Computed values

BLYP gives NaSbO3 (sodium antimonate) (space group P4/mbm, tetragonal) a CBM effective mass of 0.37 mₑ.
DFT (PBE) gives ReNb (space group Cmmm, orthorhombic) a near-Fermi-level density of states (DOS, window half-width ≈ 0.2 eV) of 0.582 states/eV per atom and an average Fermi velocity of 6.904 10⁵ m/s.